In the lab, Si3N4 (amorphous) shows an electron affinity of 2 eV. According to HSE06@PBE, β-trisilicon tetranitride (0001) (thickness t = 7.3 Å) has a conduction band minimum below the vacuum level of 3.41 eV.

At the MACE-MPA-0 (machine-learned potential) level, a free-standing 2D crystal of NbFeSe₄ (Cm) (2-layer stack) (remark: doubtful: it includes the strain energy of another functional's geometry) shows a cleavage energy of -0.05 J/m².

At the PBEsol level, wurtzite tin monocarbide (10-10) (H-terminated 12.3 Å slab) shows an ionization potential of 4.44 eV.

At the PBE level, a neutral native Ti interstitial in NZP-type Ti₄CaP₆O₂₄ (35 atoms per supercell) shows a total spin magnetic moment of the cell of 4 μB and a maximum local spin moment of 1.318 μB.